Calculations on a shorted HfO₂-based FeCAP (Pca21 phase, (001) orientation) with NiSi₂(001) electrodes terminated by silicon (monodomain ferroelectric 8 cation layers thick, NiSi₂ (CaF2 structure) constrained to its in-plane lattice, abrupt interfaces, polarization with respect to Fm-3m fluorite) with LDA on r2SCAN+rVV10 geometries (remark: not checked against measurements; the electrode is strained by up to 6.7%; an electrode reconstructed) yield an out-of-plane electric field in the film (negative if it opposes the polarization) of -0.8 MV/cm.

Calculations on the elementary step MoO(OH)Cl₂* + * → MoOCl₂* + OH* on Si-terminated Mo₅Si₃(110) with r2SCAN+rVV10//rev-vdW-DF2 (remark: the same calculation in rev-vdW-DF2 missed its lab check; a bond is so stretched that an adsorbate may be little more than its pieces; the barrier may be far too high, as the path may not begin at the reactant's lowest pose; no saddle, as the path falls straight to the products) yield an energy of the proposed path's top above the adsorbed reactant of 0.43 eV.

Calculations on the second transition state in the aqueous cleavage of the Si-H bond of Si(OH)-H on an edge of a ten-atom cage cut from silicon and capped with H, as on a (100) face (a cluster model of silicon) by HF2⁻ (3 further explicit waters, etchant at 1 mol/L, associative path; at this point: Si-H breaks and 2 H transfers) with ωB97M-V/SMD//B3LYP-D4 yield a Si-H Wiberg bond order (bond to the leaving group) of 0.37, an intrinsic atomic orbital charge on the central Si of 1.05 e and an intrinsic atomic orbital charge on the leaving H of -0.30 e.

Calculations on O at an interstitial site in amorphous In-Ga oxide (In:Ga = 1:1 at. ratio) (at a site where it rests at charge 0 as a peroxide ion, with O bonded to Ga at 1.93 Å, and O bonded to Ga at 1.87 Å, Ga at 1.91 Å) with HSE06 (relaxed in HSE06) (remark: a learned potential made the glass; not checked against measurements, and a related check on crystals missed; the RPA puts such levels lower in energy; one site in one model) yield a transition level below conduction band (0/-2) of 1.02 eV.